Simulation summary

Crystal & Space group & Theory & Formation energy from the elements [eV per atom] \\
\hline
NiAu2ZrO4 & P-1 & r2SCAN+U & -1.72 \\
CrZn3P4 & P-1 & r2SCAN+rVV10 & -0.10 \\
Zn2O(CO3) & Cmcm & r2SCAN+rVV10 & -1.57 \\
Ru2Cu3 & P-3m1 & r2SCAN & 0.04 \\
MnInF3 & P213 & r2SCAN+U & -2.44 \\
Ti6CrFe5N2 & P4mm & r2SCAN & -0.63 \\
WSi & P213 & r2SCAN & -0.16 \\
Au2IrWSe6 & P1 & r2SCAN+rVV10 & -0.21 \\
La2PtGe2 & I41/amd & r2SCAN & -1.08 \\
MnFe4N5 & I-4m2 & r2SCAN & -0.21 \\
GaSnTaO6 & P312 & r2SCAN+rVV10 & -2.40 \\
Th5Be3Si3 & Amm2 & r2SCAN & -0.51 \\